According to optPBE-vdW, MgCdSTe (space group P3m1, No. 156) (+1% [0001] uniaxial strain, lateral dimensions fixed) has a calculated smallest valence-to-conduction band gap at the same k-point of 0.611 eV.
At the HSE06 level, K2InCl5 (space group C2, No. 5) shows a mean atomic volume of 36 Å³ per atom.
According to SevenNet-0 (machine-learned potential), Ca2La2Zn (space group Cmcm) has an isotropic aggregate V_S of 1.428 km s⁻¹ and a Debye temperature derived from elastic moduli of 147.4 K.
At the GFN1-xTB (tight binding) level, GaAl6P7 (space group R3m, No. 160) shows a lowest optical-branch frequency at the BZ center (negative for an imaginary mode) of 47.15 cm⁻¹.